Q: What does GGA-PBEsol give for SrCa4Mg in P4/mmm?
A: The volume is 39 Å³ per atom.

Q: What does HSE06 hybrid DFT give for the (11-20) surface of SrLaIr2Ga2 in P-3m1 (4.3 Å film) (remark: doubtful)?
A: The density of states within about 0.2 eV of the Fermi level is 0.540 states/eV per atom.